compound & space group & system & theory & migration barrier in all three dimensions [eV] \\
\hline
ordered Si$_{0.5}$Ge$_{0.5}$ & F-43m & interstitial Cr diffusion, ordered zinc-blende, singly positive, unpaired electrons: 5 & HSE06 & 0.65 \\